First-principles data

At the HSE06 level, interstitial H near the interface of amorphous HfO2 on amorphous InGaZn4O7 (3.9 Å into the amorphous InGaZn4O7 from interface 2, bonded to 1 O at charge +1, bonded to 2 Zn at charge -1) (remark: one site in one model; one charge is only metastable; this method missed its lab check) shows a thermodynamic charge-state transition energy (+1/-1) measured from the valence band top of amorphous InGaZn₄O₇ of 3.54 eV, an E_C − E_t (+1/-1, a-InGaZn₄O₇) of -1.07 eV, a thermodynamic charge-state transition energy (+1/-1) measured from the valence band top of amorphous HfO₂ of 3.57 eV and an E_C − E_t (+1/-1, a-HfO₂) of 1.98 eV. According to r2SCAN, an O vacancy with added S near the interface of amorphous Al2O3 on amorphous InGaZn4O7 (0.1 Å into the amorphous Al2O3 from interface 1) (remark: one site in one model; one charge is only metastable; the glass itself may hold the carrier; includes a wider rearrangement of the stack; the same calculation in HSE06 missed its lab check) has a thermodynamic charge-state transition energy (+1/0) measured from the valence band top of amorphous InGaZn₄O₇ of -0.09 eV.